DFT results

CCl2F2 (space group Fdd2); r2SCAN+rVV10; nearest neighbours (C–F) 1.34 Å; nearest neighbours (C–Cl) 1.76 Å
Ba2MgB2S6 (space group C2/m); r2SCAN; nearest neighbours (B–S) 1.81 Å; nearest neighbours (Mg–S) 2.57 Å; nearest neighbours (Ba–S) 3.25 Å
intermetallic W5NiIr4 (space group P4/mmm); r2SCAN; nearest neighbours (W–Ni) 2.65 Å; nearest neighbours (Ir–Ir) 2.75 Å; nearest neighbours (W–W) 2.75 Å
Ta3CoGa2C (space group Fd-3m); r2SCAN; nearest neighbours (Ta–C) 2.17 Å; nearest neighbours (Co–Ga) 2.49 Å
C14H19N3O3 (space group P2_1); r2SCAN+rVV10; nearest neighbours (H–N) 1.02 Å; nearest neighbours (C–H) 1.08 Å; nearest neighbours (C–O) 1.24 Å; nearest neighbours (C–C) 1.39 Å
LaNpO2I2 (space group P4mm); r2SCAN+rVV10; nearest neighbours (Np–O) 2.37 Å; nearest neighbours (La–O) 2.38 Å; nearest neighbours (Np–I) 3.40 Å; nearest neighbours (La–I) 3.45 Å
intermetallic MgAu12In3 (space group P4/mmm); r2SCAN; nearest neighbours (Au–Au) 2.89 Å; nearest neighbours (Mg–Au) 2.89 Å; nearest neighbours (Au–In) 2.95 Å
Pt4AlSi (space group P4/mmm); r2SCAN; nearest neighbours (Pt–Si) 2.46 Å; nearest neighbours (Pt–Al) 2.50 Å